Simulation summary

* parallel bilayer of CdI2-type CaBr2 sliding from AbC AbC to AbC BcA stacking, anion positions in capital letters, lowest atomic plane first: LDA (remark: not checked against measurements; the LDA lacks long-range dispersion) interlayer binding energy (in AbC BcA stacking) 6.88 meV/Å²
* GaN (10-10) surface, otherwise clean, reaction NH3(g) + CH3* → NH2* + CH4(g) (exchange with a surface group; the molecule's H atom bonds to the surface group's C atom, and the rest of the molecule stays on the surface) at a surface Sc atom next to N, neighbouring N site occupied by H, cell area 1.32 nm²: transition-state theory on r²SCAN+rVV10 (remark: not checked against measurements) log10 of the rate constant of crossing the barrier in s⁻¹ (from the adsorbed state, 700 °C) 10.9, log10 of the rate constant of crossing the barrier in s⁻¹ (from the adsorbed state, 900 °C) 11.2, log10 of the rate constant of crossing the barrier in s⁻¹ (from the adsorbed state, 1100 °C) 11.4
* α-Al2O3(0001), initially bare, with O replaced by 2 F at 5.1 per nm², recoil ejection of AlF from the surface, collective outward-normal kick to AlF, 2 Al-O and 2 Al-F surface bonds, Al 1.15 Å below the highest atom, 1.37 nm² cell, 0 K: r²SCAN+rVV10 on r²SCAN geometries (remark: not checked against measurements) frozen-atom removal energy (to take neutral AlF far away with every atom frozen) 11.82 eV
* gaseous SiFClBr, name: bromochlorofluorosilyl radical: G0W0@ωB97X-D3(BJ)//ωB97X-D3(BJ) (remark: not checked against measurements) binding energy of occupied level 7 (counted from the highest, with levels of like energy grouped) 14.0 eV, binding energy of occupied level 8 (counted from the highest, with levels of like energy grouped) 15.8 eV, binding energy of occupied level 9 (counted from the highest, with levels of like energy grouped) 16.3 eV, binding energy of occupied level 10 (counted from the highest, with levels of like energy grouped) 16.6 eV, binding energy of occupied level 11 (counted from the highest, with levels of like energy grouped) 19.1 eV, binding energy of occupied level 12 (counted from the highest, with levels of like energy grouped) 24.9 eV
* hydroxylated α-cristobalite SiO2(101) (single silanols, 4.9 OH/nm²), C atom (in C4H10GaO3; bonded to 2 H, O and C) of the adsorbed product of the step O-GaEt2* + O3 → O-GaEt(OOOEt)* (earlier: GaEt3 binds at O-H and loses Et as C2H6), surface coverage 0.61 nm⁻²: r²SCAN+rVV10 (remark: the product may have lower forms) bond length C-H 1.09 Å, bond length C-O 1.43 Å, bond length C-C 1.51 Å, height above the adsorbate-free surface's top heavy atom 1.1 Å
* gaseous WFCl, name: chlorofluorotungsten: binary-encounter-Bethe (BEB) theory on G0W0 levels//ωB97X-D3(BJ) (remark: not checked against measurements; a ground state's spin is unsure) total electron-impact ionization cross section at 8 eV 0.0366 Å², total electron-impact ionization cross section at 10 eV 0.459 Å², total electron-impact ionization cross section at 12 eV 1.15 Å², total electron-impact ionization cross section at 15 eV 2.37 Å², total electron-impact ionization cross section at 20 eV 4.62 Å², total electron-impact ionization cross section at 30 eV 7.49 Å²
* HfF4 + SiHCl → Hf(SiHClF)F3 (insertion, gas phase): ωB97X-D3(BJ) (remark: an atom bridges the metal and another atom in the product) reaction entropy at 298 K and 1 bar -145.6 J/(mol K), zero-point contribution to the reaction enthalpy 10.3 kJ/mol
* an O vacancy near the interface of amorphous SiO2 on monolayer MoS2, 2.5 Å into the amorphous SiO2 from interface 1, total charge 0, reaction: Si-Si + NH3 → Si-NH2 + H-Si: HSE06+D3(BJ) (remark: one path at one site in one model; not checked against measurements) forward barrier 1.38 eV, reverse barrier 2.70 eV, reaction energy (final less initial state) -1.32 eV
* amorphous In-Ga-Zn oxide (In:Ga:Zn = 2:2:1), O atom (neighbours Ga at 1.86 Å (which has 4 O), Ga at 1.90 Å (5 O), In at 2.14 Å (6 O)), defect-free, quenched sample 6, 1 eV broadening, energy scale calibrated to ZnO's measured peak: r²SCAN with half a core hole (remark: such values missed their lab check; a learned potential made the glass) onset of the O K-edge absorption (where the cross-section reaches 0.25 Mb) 532.31 eV, centroid of the O K-edge absorption (over 528 to 548 eV) 539.18 eV, peak energy of the O K-edge absorption (1st of 3 peaks) 534.5 eV, peak energy of the O K-edge absorption (2nd of 3 peaks) 537.2 eV, peak energy of the O K-edge absorption (3rd of 3 peaks) 539.9 eV
* non-crystalline In–Ga–Zn oxide with [In]:[Ga]:[Zn] = 2:3:1, O atom (bonded to 2 In and 1 Ga; 2.31 Å from the defect) at an O vacancy holding one H (charge -1; as H on metal; the missing O was bonded to 1 In, 2 Ga and 1 Zn; nearest metals Ga at 1.6 Å, Ga at 1.8 Å, Zn at 2.5 Å, In at 2.8 Å and Ga at 3.3 Å): r²SCAN (remark: such values missed their lab check; a learned potential made the glass; metals trap two of the electrons, and in HSE06 such forms are almost never as stable as charge +1) quadrupole coupling C_Q of ¹⁷O 5.48 MHz, field-gradient asymmetry η 0.32
* clean Si(001)-2×1, gain peak (mostly the antisymmetric C-H stretch of CH3 bonded to Ge) in the infrared difference spectrum (after less before, reacting groups only, field normal to the surface, 20 cm-1 line width) of the step GeH3CH3(g) → GeH2CH3* + H* (at the two atoms of one dimer (bare Si and bare Si)), 2.4 nm² cell: r²SCAN+rVV10 (remark: not checked against measurements; the product may have lower forms) infrared intensity gained (per cell, as that of one line of the same height) 2.6 km/mol
* GaN(10-10) with 1 ML NH2 atop surface Ga and 1 ML H atop surface N (one per site), band of the Ga-N stretch of NH2 bonded to Ga (2 modes per cell) at the reacting site after the step N-H* + HfCl4 → N-HfCl3* + HCl, 1.0 nm² surface cell: PBEsol (remark: not checked against measurements; the product may have lower forms) infrared intensity (per cell, field normal to the surface) 14 km/mol
* GaAs (F-43m) with a substitutional hafnium concentration of 1.4×10²¹ cm⁻³ (6.25% of the gallium sublattice), neutral dopants in a periodic supercell, undoped r2SCAN lattice parameters, without SOC: TASK on r²SCAN geometries (remark: not checked against measurements) magnetic moment per dopant 1 μB, magnetic moment on Hf 0.57 μB, magnetic moment on Hf's neighbors -0.10 μB
* 2×1-reconstructed Ge(001), otherwise Cl-terminated, reaction SnH4(g) → SnH3* + H* (dissociative adsorption) at the two atoms of one dimer (bare Ge and bare Ge), 2.56 nm² supercell: transition-state theory on rev-vdW-DF2//r²SCAN+rVV10 (remark: r2SCAN+rVV10 missed its lab check on barriers) log10 of the rate constant of crossing the barrier in s⁻¹ (from the adsorbed state, 300 °C) 9.8, log10 of the rate constant of crossing the barrier in s⁻¹ (from the adsorbed state, 400 °C) 10.2, log10 of the rate constant of crossing the barrier in s⁻¹ (from the adsorbed state, 500 °C) 10.4
* single Pt atom adsorbed on the bare (-111) surface of monoclinic ZrO2: PBEsol (remark: the same calculation in r2SCAN+rVV10 missed its lab check on metal adatoms; the adatom is metastable, as it's lower once it enters or rearranges the surface) adsorption energy from the free atom (negative if bound) -3.710 eV
* platinum dialuminide (Fm-3m, no. 225), Na dissolved, element-rich limits at μi = μi(pure element) or where a vacancy formation energy reaches zero, other compounds neglected: PBEsol on r²SCAN geometries (remark: the same calculation in r2SCAN missed its lab check) equilibrium activation energy of diffusion by Al vacancies, from its most stable site (Pt-rich) 1.80 eV, equilibrium activation energy of diffusion by Al vacancies, from its most stable site (Al-rich) 3.30 eV